O-vacancy defect with NH added, near the a-HfO2/a-In2O3 heterointerface, within non-crystalline In2O3, 2.4 Å from interface no. 1 / DFT (r2SCAN) (remark: one site in one model; the glass itself may hold the carrier; the passivant doesn't stay bonded at the defect; includes a wider rearrangement of the stack; the same calculation in HSE06 missed its lab check) / transition level above valence band of amorphous In2O3 (+3/+2): 0.77 eV / transition level above valence band of amorphous In2O3 (+2/0): 1.04 eV